First-principles data

compound; space group; case; functional; remark; result; measured
Sn2LaKO6; P4/mmm; -; GGA-PBEsol; doubtful; direction-averaged hole mass mh (harmonic mean) 1.868 m₀; -
GeSn2N4; P2_1/m; -; GGA-PBEsol; doubtful; direction-averaged hole mass mh (harmonic mean) 4.348 m₀; -
Lu2Ge2O5; P-3m1; -; GGA-PBE; -; direction-averaged hole mass mh (harmonic mean) 1.694 m₀; -
GaScO3; R32; -; LDA; doubtful; direction-averaged hole mass mh (harmonic mean) 1.387 m₀; -
alpha-Si3N4; P31c; -; GGA-PBEsol; doubtful; direction-averaged hole mass mh (harmonic mean) 1.377 m₀; -
ZnGeO2; P4mm; with the lattice vectors of SnGeO2; LDA; doubtful; direction-averaged hole mass mh (harmonic mean) 0.944 m₀; -
Nb2Ba2O7; Cmc2_1; -; SCAN; doubtful; direction-averaged hole mass mh (harmonic mean) 2.544 m₀; -
W2S3Se; P3m1; -; rVV10; -; direction-averaged hole mass mh (harmonic mean) 0.737 m₀; -
ordered Mg0.5Zn0.5Ga2O4; F-43m; -; mBJ; doubtful; direction-averaged hole mass mh (harmonic mean) 1.520 m₀; -
AlBN2; Cm; +1% equibiaxial strain in (001), other strain components zero; r2SCAN+rVV10; doubtful; direction-averaged hole mass mh (harmonic mean) 0.960 m₀; -
ZrGeSi2O8; C2; -1.5% (100) biaxial strain; PW91; doubtful; direction-averaged hole mass mh (harmonic mean) 3.140 m₀; -
trigonal selenium; P3_221; +2% [0001] uniaxial strain; optB88-vdW; -; "direction-averaged hole mass mh (harmonic mean) 0.246 m₀; E_strain 1.946 meV/atom; uniaxial stress (+ tensile, − compressive) 1.213 GPa"; unstrained Se (trigonal, P3121): hole mass = 1.4 m_e (density-of-states)
Zr3Si3N8; Pm; -; GGA-PBE; doubtful; direction-averaged hole mass mh (harmonic mean) 1.639 m₀; -
HgBr; I4/mmm; -0.8% uniaxial strain along [100]; optB88-vdW; doubtful; direction-averaged hole mass mh (harmonic mean) 0.677 m₀; -
Sn4S7Se; R3m; +3.6% biaxial strain in the (0001) plane, other dimensions held; GGA-PBEsol; -; "direction-averaged hole mass mh (harmonic mean) 0.822 m₀; E_strain 17.17 meV/atom; average in-plane stress (σxx + σyy)/2 (tensile > 0) 3.070 GPa"; -
Hf3ZrS6Se2; Pm; +4.5% biaxial strain in the (001) plane; LDA; -; "direction-averaged hole mass mh (harmonic mean) 0.517 m₀; E_strain 42.75 meV/atom; average in-plane stress (σxx + σyy)/2 (tensile > 0) 6.700 GPa"; -
PbGeC2; P-4m2; -; GGA-PBEsol; -; "direction-averaged hole mass mh (harmonic mean) 0.126 m₀; Hill-averaged shear modulus GH 93.31 GPa; Young's modulus (Voigt–Reuss–Hill average) 228.7 GPa; c11 287.6 GPa; c12 34.17 GPa"; -
ordered W0.25Mo0.75S2; Imm2; -; GFN1-xTB (tight binding); doubtful: it relaxed to a cell whose proportions differ from the given one's by over 8%; direction-averaged hole mass mh (harmonic mean) 0.942 m₀; -
AlIn2YN4; P2/m; -; LDA; doubtful; direction-averaged hole mass mh (harmonic mean) 0.465 m₀; -
ordered PbHf0.5Ti0.5O3; I4mm; +2% equibiaxial strain in (100), other strain components zero; r²SCAN; -; "direction-averaged hole mass mh (harmonic mean) 0.573 m₀; E_strain 8.788 meV/atom; average in-plane stress (σxx + σyy)/2 (tensile > 0) 5.340 GPa"; -
germanium monosulfide; -; 2D sheet; PW91; -; direction-averaged hole mass mh (harmonic mean) 0.621 m₀; -
calcium zirconate; Cm; -; GGA-PBEsol; doubtful; direction-averaged hole mass mh (harmonic mean) 2.801 m₀; -
ordered BaZr0.5Ti0.5O3; Amm2; -; GGA-PBE; doubtful; direction-averaged hole mass mh (harmonic mean) 1.347 m₀; -
ordered W0.5Mo0.5O3; P2_1/m; -; rev-vdW-DF2; -; direction-averaged hole mass mh (harmonic mean) 1.769 m₀; -